{"compound": "Sn6Ge3PbSi2", "space_group": "C2", "system": "(100) face, 19.9 Å thin film", "method": "PBE", "mean distance to the nearest neighbour [Å]": 2.680, "distance between the film's outermost nuclei [Å]": 18.46, "shortest distance between two atoms [Å]": 2.629}
{"compound": "TiMo3N4", "space_group": "P-3m1", "system": "B_{N} (next to 3 Mo and 3 Ti), doped with 25% boron and biaxially strained by +2% in the (0001) plane", "method": "LAK", "density of states within about 0.4 eV of the Fermi level [states/eV per atom]": 0.399}
{"compound": "α-silver(II) fluoride", "space_group": "Pbca", "system": "free-standing 2D crystal, 1 layer thick", "method": "LDA", "density of states within about 0.2 eV of the Fermi level [states/eV per atom]": 0.815}
{"compound": "ordered GaP0.8As0.2", "space_group": "Cm", "system": "(010) face, 3.9 Å thin film", "method": "PBE0@PBE", "electron affinity [eV]": 3.1}
{"compound": "langasite-type Sr3Al3Si2TaO14", "system": "neutral O_{i}, 46-atom supercell, elemental reference states", "method": "r2SCAN", "formation energy [eV]": 1.4}
{"compound": "MgZnHf2O6", "space_group": "R3", "system": "neutral V_{Mg}, calculated in a cell of 40 atoms", "method": "PBE", "mean outward shift of the defect site's first shell of neighbours [Å]": 0.234, "largest shift of a host atom [Å]": 0.321}
{"compound": "Ga6N2As3Sb", "space_group": "Cm", "method": "PET-MAD-S 1.6 (machine-learned potential)", "shear modulus (Hill average) [GPa]": 43.65, "Young's modulus (Hill average) [GPa]": 111.7, "highest zone-centre vibration of the computed cell [cm⁻¹]": 458.9}
{"compound": "Cu3Sn", "space_group": "P63/mmc", "system": "(0001) face, 6.3 Å thin film", "method": "r2SCAN", "mean distance to the nearest neighbour [Å]": 2.618, "distance between the film's outermost nuclei [Å]": 4.680, "shortest distance between two atoms [Å]": 2.574}
{"compound": "Mg2AlN2I", "space_group": "I-4m2", "system": "Co_{Mg} (4-fold site), on 1 of 10 sublattice sites", "method": "SevenNet-0 (machine-learned potential)", "substitution energy [eV]": 2.3}
{"compound": "CaHg", "space_group": "Cmmm", "system": "under +1% of biaxial strain in the (110) plane", "method": "r2SCAN", "density of states within about 0.4 eV of the Fermi level [states/eV per atom]": 0.561}
{"compound": "Hf2ZrTiO8", "space_group": "P-42m", "system": "neutral Ti interstitial, 24-atom cell, from the pure elements", "method": "revTPSS", "remark": "doubtful: it includes the strain energy of another functional's geometry", "formation energy [eV]": 1.3}
{"compound": "zinc aluminate spinel", "space_group": "Fd-3m", "system": "neutral H_{i}, 28-atom supercell, elemental reference states", "method": "LDA", "remark": "doubtful: it includes the strain energy of another functional's geometry", "formation energy [eV]": 2.4}
{"compound": "HfZrO4", "space_group": "Pc", "system": "(010) surface, 5.2 Å film", "method": "LDA", "remark": "doubtful: the cells may differ in a second way, such as a distortion that only some of them made, so their differences needn't come from the stated change", "electron affinity [eV]": 3.8}
{"compound": "rutile tin dioxide", "system": "(100) face, 9.5 Å thin film", "method": "PBEsol", "electron affinity [eV]": 6.4, "experiment": "SnO2 (P42/mnm): electron affinity = 4.8 eV"}
{"compound": "PbCdHgSn2S5", "space_group": "I4mm", "method": "PBE", "remark": "doubtful: the cell and its end members may not have kept one structure", "energy of mixing from PbCd2Sn2S5 and PbHg2Sn2S5 in the I4/mmm structure [meV/atom]": -1.878}
{"compound": "NiMg", "space_group": "Pm-3m", "system": "(110) face, 6.4 Å thin film", "method": "PBEsol", "mean distance to the nearest neighbour [Å]": 2.540, "distance between the film's outermost nuclei [Å]": 4.508, "shortest distance between two atoms [Å]": 2.463}
{"compound": "Be2YN2Br", "space_group": "P-6m2", "method": "PBE", "remark": "without LO-TO splitting", "highest zone-center phonon [cm⁻¹]": 597}
{"compound": "TiNbSiGe", "space_group": "Cm", "system": "(010) surface, 5.4 Å film", "method": "revPBE", "remark": "doubtful: it includes the strain energy of another functional's geometry", "surface energy [J/m²]": 1.2}
{"compound": "MgCdS2", "space_group": "R-3m", "system": "(11-20) surface, 3.8 Å film", "method": "HSE06@PBE", "calculated band gap [eV]": 2.5}
{"compound": "bcc chromium", "system": "(111) face, 6.5 Å thin film", "method": "r2SCAN+rVV10", "density of states within about 0.2 eV of the Fermi level [states/eV per atom]": 1.269}
{"compound": "Sr2MgH6", "space_group": "P-3m1", "system": "neutral V_{H}, 27-atom supercell, elemental reference states", "method": "SevenNet-0 (machine-learned potential)", "formation energy [eV]": 0.5}
{"compound": "RuIrO4", "space_group": "P-421m", "system": "Sb substituting for Ir, 1 in 4", "method": "PBEsol", "density of states within about 0.4 eV of the Fermi level [states/eV per atom]": 0.460}
{"compound": "LaRu2P2", "space_group": "I4/mmm", "system": "(101) surface, 7.5 Å film", "method": "PBEsol", "work function [eV]": 4.7}
{"compound": "Nb2CN", "space_group": "P3m1", "system": "(11-20) face, 9.8 Å thin film", "method": "PBE", "work function [eV]": 3.9}
{"compound": "calcium diantimonide", "space_group": "P21/m", "system": "(010) face, 10.7 Å thin film", "method": "PBE", "surface energy [J/m²]": 0.5}
{"compound": "Bi2O3", "space_group": "P-421c", "system": "(001) surface, 11.1 Å film", "method": "PBEsol", "calculated smallest direct gap [eV]": 1.835, "experiment": "bulk Bi2O3 (β, tetragonal, P-421c): band gap = 2.58 eV"}
{"compound": "ordered GaAs0.8Sb0.2", "space_group": "Cm", "system": "neutral F_{i}, 30-atom supercell, elemental reference states", "method": "WC", "remark": "doubtful: it includes the strain energy of another functional's geometry", "formation energy [eV]": -2.2}
{"compound": "InGa5As2Sb4", "space_group": "P1", "system": "neutral As_{Sb} (site 1 of 4), 24-atom supercell, elemental reference states", "method": "PBEsol", "remark": "doubtful: it includes the strain energy of another functional's geometry", "formation energy [eV]": -0.1}
{"compound": "alumina", "space_group": "R-3", "system": "(11-20) face, 9.6 Å thin film", "method": "PBEsol", "calculated band gap [eV]": 3.7, "experiment": "bulk Al2O3 (α, R-3c): band gap = 8.7 eV (single crystal)"}
{"compound": "Sn4Ge4SSe5Te2", "space_group": "Pm", "method": "rev-vdW-DF2", "remark": "doubtful: the cell and its end members may not have kept one structure", "energy of mixing from Ge8SSe5Te2 and Sn8SSe5Te2 in the Pm structure [meV/atom]": 18.64}
{"compound": "ordered WS1.5Se0.5", "space_group": "Cm", "system": "free-standing 2D crystal, 2L", "method": "HSE06@PBE", "calculated band gap [eV]": 1.9}
{"compound": "Mg6SbAs3", "space_group": "Cm", "system": "neutral Mg vacancy (site 1 of 6), 30-atom cell", "method": "mBJ", "remark": "doubtful", "net spin moment of the cell [μB]": 0.274, "largest spin moment on one atom [μB]": 0.023}